Within transition-state theory on r2SCAN+rVV10, one H2O molecule in amorphous SiOC (9 at.% C, no H, modeled as Si₄₂C₁₀O₆₄) (at one supercell's bottleneck, ringed by 9 Si and 9 O atoms and centred 2.36 Å from the nearest atom of the empty host, with a closest H–O contact of 1.71 Å) (remark: not checked against measurements; the glass is a bond-switching model; may hold only below about 10^1 Pa; for the intact gas, which may also react with the glass; uncertain by an order of magnitude or more; a real film may be far more permeable) is found to have a log₁₀ gas permeability in mol·m/(m²·s·Pa), that cell, dilute limit, 25 °C of -16.5.

Within transition-state theory on r2SCAN+rVV10, one HCl molecule in hydrogenated amorphous silicon carbonitride (a-SiCN:H, 39 at.% H, Si₃₆N₂₂C₂₈H₅₄ cell) (diffusion bottleneck in a single cell, its center 1.8 Å from the closest atom of the guest-free glass, closest contact d(H···H) = 1.83 Å) (remark: not checked against measurements; the glass is a bond-switching model; for the intact gas, which may also react with the glass; what the saddle joins is unconfirmed; the top is approximate, as no saddle converged; uncertain by an order of magnitude or more; a real film may be far more permeable) is found to have a log₁₀ gas permeability in mol·m/(m²·s·Pa), that cell, dilute limit, 200 °C of -15.9 and a log₁₀ gas permeability in mol·m/(m²·s·Pa), that cell, dilute limit, 400 °C of -15.5.

One He atom in amorphous Al₃O₃N network was studied in transition-state theory on r2SCAN+rVV10 (remark: not checked against measurements; a learned potential made the glass; uncertain by an order of magnitude or more; a real film may be far more permeable), where its log₁₀[P/(mol m⁻¹ s⁻¹ Pa⁻¹)] for the dilute gas at 25 °C, 5-cell median equals -46.3, its log₁₀[P/(mol m⁻¹ s⁻¹ Pa⁻¹)] for the dilute gas at 200 °C, 5-cell median equals -34.2 and its log₁₀[P/(mol m⁻¹ s⁻¹ Pa⁻¹)] for the dilute gas at 400 °C, 5-cell median equals -28.1.

One HF molecule in amorphous C₉₆H₅₄ (a-C:H, [H] = 36 at.%) was studied in transition-state theory on r2SCAN+rVV10 (remark: not checked against measurements; the glass is a bond-switching model; uncertain by an order of magnitude or more; a real film may be far more permeable), where its log₁₀[P/(mol m⁻¹ s⁻¹ Pa⁻¹)] for the dilute gas at 200 °C, 5-cell median equals -22.0 and its log₁₀[P/(mol m⁻¹ s⁻¹ Pa⁻¹)] for the dilute gas at 400 °C, 5-cell median equals -19.8.

Within transition-state theory on r2SCAN+rVV10, one Ne atom in a-SiC:H with 42 at.% H (modeled as Si₄₀C₄₄H₆₀) (one amorphous cell, at the diffusion path's bottleneck, nearest atom 1.37 Å from its center in the gas-free matrix, minimum penetrant–matrix distance Ne–H 2.03 Å) (remark: not checked against measurements; the glass is a bond-switching model; uncertain by an order of magnitude or more; a real film may be far more permeable) is found to have a log₁₀ gas permeability in mol·m/(m²·s·Pa), that cell, dilute limit, 25 °C of -20.2, a log₁₀ gas permeability in mol·m/(m²·s·Pa), that cell, dilute limit, 200 °C of -17.8 and a log₁₀ gas permeability in mol·m/(m²·s·Pa), that cell, dilute limit, 400 °C of -16.5.

Within transition-state theory on r2SCAN+rVV10, one triplet O2 molecule in densified a-SiO₂ (at the bottleneck of one simulation cell, in a ring of 9 Si and 9 O, centered 2.08 Å from the nearest atom of the unperturbed glass, shortest O–O contact 2.34 Å) (remark: not checked against measurements; the glass is a bond-switching model; the search can miss sites where the gas takes an electron or reacts; a lower path may be missing; uncertain by an order of magnitude or more; a real film may be far more permeable) is found to have a log₁₀ gas permeability in mol·m/(m²·s·Pa), that cell, dilute limit, 25 °C of -42.0, a log₁₀ gas permeability in mol·m/(m²·s·Pa), that cell, dilute limit, 200 °C of -32.3, a log₁₀ gas permeability in mol·m/(m²·s·Pa), that cell, dilute limit, 400 °C of -27.3 and a log₁₀ gas permeability in mol·m/(m²·s·Pa), that cell, dilute limit, 900 °C of -22.2.

One Ar atom in Si₃₆F₈O₆₈ model of FSG (SiOF) containing 7 atom % F (at one supercell's bottleneck, ringed by 8 Si and 8 O atoms and centred 2.44 Å from the nearest atom of the empty host, with a closest Ar–O contact of 2.76 Å) was studied in transition-state theory on r2SCAN+rVV10 (remark: not checked against measurements; the glass is a bond-switching model; uncertain by an order of magnitude or more; a real film may be far more permeable), where its log₁₀ gas permeability in mol·m/(m²·s·Pa), that cell, dilute limit, 200 °C equals -18.9, its log₁₀ gas permeability in mol·m/(m²·s·Pa), that cell, dilute limit, 400 °C equals -17.4 and its log₁₀ gas permeability in mol·m/(m²·s·Pa), that cell, dilute limit, 900 °C equals -15.9.

One H2 molecule in hydrogenated amorphous silicon nitride (SiN:H) with 20% H (modelled as Si44N62H26) was studied in transition-state theory on r2SCAN+rVV10 (remark: not checked against measurements; the glass is a bond-switching model; uncertain by an order of magnitude or more; a real film may be far more permeable), where its log₁₀[P/(mol m⁻¹ s⁻¹ Pa⁻¹)] for the dilute gas at 25 °C, 5-cell median equals -30.9, its log₁₀[P/(mol m⁻¹ s⁻¹ Pa⁻¹)] for the dilute gas at 200 °C, 5-cell median equals -24.5 and its log₁₀[P/(mol m⁻¹ s⁻¹ Pa⁻¹)] for the dilute gas at 400 °C, 5-cell median equals -21.2.

Within transition-state theory on r2SCAN+rVV10, one Ne atom in amorphous SiOCN with 11 at.% H (Si₄₀O₄₀N₁₈C₁₀H₁₄ model) (at the bottleneck of one simulation cell, in a ring of 8 Si, 1 C, 2 N and 5 O atoms, centered 2.13 Å from the nearest atom of the unperturbed glass, shortest contact Ne–H 2.23 Å) (remark: not checked against measurements; the glass is a bond-switching model; uncertain by an order of magnitude or more; a real film may be far more permeable) is found to have a log₁₀ gas permeability in mol·m/(m²·s·Pa), that cell, dilute limit, 25 °C of -13.9, a log₁₀ gas permeability in mol·m/(m²·s·Pa), that cell, dilute limit, 200 °C of -13.7 and a log₁₀ gas permeability in mol·m/(m²·s·Pa), that cell, dilute limit, 400 °C of -13.6.

Within transition-state theory on r2SCAN on r2SCAN+rVV10 geometries, one HF molecule in organosilica glass (SiCOH) with Si:CH3 = 3:2 (model composition Si₂₇C₁₈O₄₅H₅₄) (remark: not checked against measurements; the glass is a bond-switching model; uncertain by an order of magnitude or more; a real film may be far more permeable; in some cells what the saddle joins is unconfirmed, or a lower path may be missing, or the top is approximate, as no saddle converged, or the gas only turns or shifts at the saddle, or one of the path's saddles is unconfirmed, so the barrier may be too low) is found to have a log₁₀[P/(mol m⁻¹ s⁻¹ Pa⁻¹)] for the dilute gas at 200 °C, 5-cell median of -12.5 and a log₁₀[P/(mol m⁻¹ s⁻¹ Pa⁻¹)] for the dilute gas at 400 °C, 5-cell median of -12.6.

Within transition-state theory on r2SCAN+rVV10, one Ar atom in amorphous AlN network (one amorphous cell, at the diffusion path's bottleneck, nearest atom 1.41 Å from its center in the gas-free matrix, minimum penetrant–matrix distance Ar–Al 2.11 Å) (remark: not checked against measurements; a learned potential made the glass; bonds of the glass change; one of the path's saddles is unconfirmed, so the barrier may be too low; a lower path may be missing; uncertain by an order of magnitude or more; a real film may be far more permeable) is found to have a log₁₀ gas permeability in mol·m/(m²·s·Pa), that cell, dilute limit, 25 °C of -126.5, a log₁₀ gas permeability in mol·m/(m²·s·Pa), that cell, dilute limit, 200 °C of -85.1 and a log₁₀ gas permeability in mol·m/(m²·s·Pa), that cell, dilute limit, 400 °C of -64.1.

Within transition-state theory on PBE0-D3(BJ) on r2SCAN+rVV10 geometries, one N2 molecule in amorphous ZrO₂ network (remark: not checked against measurements; a learned potential made the glass; for the intact gas, which may also react with the glass; uncertain by an order of magnitude or more; a real film may be far more permeable; in some cells one of the path's saddles is unconfirmed, so the barrier may be too low, or a lower path may be missing) is found to have a log₁₀[P/(mol m⁻¹ s⁻¹ Pa⁻¹)] for the dilute gas at 25 °C, 5-cell median of -104.3, a log₁₀[P/(mol m⁻¹ s⁻¹ Pa⁻¹)] for the dilute gas at 200 °C, 5-cell median of -71.6 and a log₁₀[P/(mol m⁻¹ s⁻¹ Pa⁻¹)] for the dilute gas at 400 °C, 5-cell median of -55.0.